bare amorphous Al2O3, Al atom (in C2H6Al; bonded to 2 C, and to 2 O of the surface) of reacted AlMe2Cl (split into C2H6Al (on Al and O) and Cl (on Al)), coverage 0.90 per nm² by PBEsol ΔSCF on r2SCAN+rVV10 geometries (remark: its lab check passed, but had no case like this; one small patch, and a learned potential made the glass; its calibration, in a metal, may not carry over; other products may be lower) -> EB(Al 2p3/2) (adsorbate-free surface E_vac = 0, calibrated to one experimental line) 79.86 eV
bare AlN (10-10) substrate, surface Al atom (bonded to 4 N, and to Mg of the adsorbate; 0.9 Å below the adsorbate-free surface's top heavy atom) beside intact adsorbed MgCp2, adsorbate coverage of 1.08 per nm² by HSE06 ΔSCF on r2SCAN+rVV10 geometries (remark: its lab check passed, but had no case like this; partly dissociated, with a bond stretched by over 18%; its calibration, in a metal, may not carry over) -> EB(Al 2p3/2) (adsorbate-free surface E_vac = 0, calibrated to one experimental line) 77.31 eV
bare RuAl(110), surface Al atom (bonded to 6 Ru and 2 Al, and to F of the adsorbate; 0.2 Å above the adsorbate-free surface's top heavy atom; one of 2 alike) beside intact adsorbed TiF4, coverage 1.00 per nm² by r2SCAN ΔSCF on r2SCAN+rVV10 geometries (remark: its lab check passed, but had no case like this; its calibration, in a metal, may not carry over) -> Al 2p3/2 core-level binding energy relative to EF (calibrated against one experimental peak) 72.36 eV
α-cristobalite SiO₂(101) surface with 4.9 single silanol groups per nm², Al atom (in C9H23Al2O2; bonded to 2 O and 2 C) of the adsorbed product of the step O-SiMe3* + [AlMe2(OiPr)]2 → O-Al2Me3(OiPr)2* + SiMe4 (earlier: SiMe3(NMe2) binds at O-H and loses NMe2 as HNMe2), adsorbate coverage of 0.61 per nm² by r2SCAN ΔSCF on r2SCAN+rVV10 geometries (remark: its lab check passed, but had no case like this; its calibration, in a metal, may not carry over; the product may have lower forms) -> EB(Al 2p3/2) (adsorbate-free surface E_vac = 0, calibrated to one experimental line) 79.05 eV
bare NiAl (110) substrate, surface Al atom (bonded to 6 Ni and 3 Al, and to O of the adsorbate; 0.1 Å above the adsorbate-free surface's top heavy atom; one of 3 alike) beside reacted O3 (split into 3 × O (on Al and Ni)), adsorbate coverage of 1.08 per nm² by RPBE ΔSCF on r2SCAN+rVV10 geometries (remark: its lab check passed, but had no case like this; its calibration, in a metal, may not carry over; other products may be lower) -> Al 2p3/2 core-level binding energy relative to EF (calibrated against one experimental peak) 72.75 eV
bare Mo(110) surface, Al atom (in C2H6Al; bonded to 2 C, and to 3 Mo of the surface) of the adsorbed product of the step AlMe3 → AlMe2* + Me*, adsorbate coverage of 0.89 per nm² by RPBE ΔSCF on r2SCAN+rVV10 geometries (remark: its lab check passed, but had no case like this; its calibration, in a metal, may not carry over; the product may have lower forms) -> Al 2p3/2 core-level binding energy relative to EF (calibrated against one experimental peak) 72.26 eV
bare Al(111) surface, surface Al atom (bonded to 9 Al, and to Ga of the adsorbate; 0.1 Å above the adsorbate-free surface's top heavy atom; one of 2 alike) beside reacted GaMe3 (split into C2H6Ga (on Al) and CH3 (on Al)), adsorbate coverage of 0.91 per nm² by RPBE ΔSCF on r2SCAN+rVV10 geometries (remark: its lab check passed, but had no case like this; other products may be lower) -> Al 2p3/2 core-level binding energy relative to EF (calibrated against one experimental peak) 72.53 eV, Al 2p3/2 BE shift from the substrate signal -0.11 eV